Computed values

Pt(CH2CHCH2)2 + O2 + H2 thermal ALD of Pt on an Pt(111) substrate, reactants dosed in the order listed, doses: 10 Pa for 2 s then 100 Pa for 10 s then 100 Pa for 10 s, with 5 s purges; a mean-field microkinetic model on optB88-vdW//rev-vdW-DF2 (worse than guessing on published processes) (remark: this model missed its lab check; the precursor already loosens a ligand as it lands; the model has no sink for the precursor's carbon, so any that stays limits growth; no sign that the precursor is stable; near this end, growth that counts as self-limited may still rise with the dose); high-temperature end of the ALD window for a scan from 50 to 400 °C 275 °C
Ru(TMM)(CO)3/O3/H2 ABC-type thermal ALD process for Ru on Ru(10-11), doses: 10 Pa for 2 s then 100 Pa for 10 s then 100 Pa for 10 s, with 5 s purges, tmm: trimethylenemethane; a mean-field microkinetic model on optB88-vdW//rev-vdW-DF2 (worse than guessing on published processes) (remark: this model missed its lab check; the model has no sink for the precursor's carbon, so any that stays limits growth; no sign that the precursor is stable; saturation is unsure, as dense layers rebuild the surface); high-temperature end of the ALD window for a scan from 50 to 400 °C 400 °C
thermal ALD of Ni on Ni(111) using nickelocene followed by NH3 and then H2, doses: 10 Pa for 2 s then 100 Pa for 10 s then 100 Pa for 10 s, with 5 s purges; a mean-field microkinetic model on rev-vdW-DF2 (worse than guessing on published processes) (remark: this model missed its lab check; the model has no sink for the precursor's carbon, so any that stays limits growth; no sign that the precursor is stable; the precursor may go on decomposing, so the real window may end far lower; the film may be impure); high-temperature end of the ALD window for a scan from 50 to 400 °C 400 °C
thermal ALD of Mo on Mo(111) from Mo(C6H6)2, then O3, then H2, doses: 10 Pa for 2 s then 100 Pa for 10 s then 100 Pa for 10 s, with 5 s purges; a mean-field microkinetic model on rev-vdW-DF2 (worse than guessing on published processes) (remark: this model missed its lab check; the model has no sink for the precursor's carbon, so any that stays limits growth; no sign that the precursor is stable; saturation is unsure, as dense layers rebuild the surface; rests on which adsorbates are assumed to crowd each other; the precursor may go on decomposing, so the real window may end far lower; the film may be impure; by-products leave only because the model's crowding weakens their binding); high-temperature end of the ALD window for a scan from 50 to 400 °C 400 °C
Ir grown on Ir(100) by thermal ALD from alternating exposures to (MeCp)Ir(cod) and NH3, doses: 10 Pa for 2 s then 100 Pa for 10 s, with 5 s purges, cod: 1,5-cyclooctadiene; a mean-field microkinetic model on optB88-vdW//rev-vdW-DF2 (worse than guessing on published processes) (remark: this model missed its lab check; the model has no sink for the precursor's carbon, so any that stays limits growth; no sign that the precursor is stable); high-temperature end of the ALD window for a scan from 50 to 400 °C 400 °C
thermal ALD of Cu on Cu(111) from Cu(hfac)(cod), then O2, then NH3, doses: 10 Pa for 2 s then 100 Pa for 10 s then 100 Pa for 10 s, with 5 s purges, cod: 1,5-cyclooctadiene, hfac: hexafluoroacetylacetonate; a mean-field microkinetic model on r2SCAN+rVV10//rev-vdW-DF2 (worse than guessing on published processes) (remark: this model missed its lab check; the precursor already loosens a ligand as it lands; the model has no sink for the precursor's carbon, so any that stays limits growth; no sign that the precursor is stable; saturation is unsure, as dense layers rebuild the surface); high-temperature end of the ALD window for a scan from 50 to 400 °C 400 °C
thermal ALD of Co on Co(0001) from Co(CH2CHCH2)(CO)3, then H2O, doses: 10 Pa for 2 s then 100 Pa for 10 s, with 5 s purges; a mean-field microkinetic model on rev-vdW-DF2 (worse than guessing on published processes) (remark: this model missed its lab check; may miss an oxide, with no Hubbard U; the model has no sink for the precursor's carbon, so any that stays limits growth; no sign that the precursor is stable; saturation is unsure, as dense layers rebuild the surface; rests on which adsorbates are assumed to crowd each other; the precursor may go on decomposing, so the real window may end far lower; the film may be impure); high-temperature end of the ALD window for a scan from 50 to 400 °C 400 °C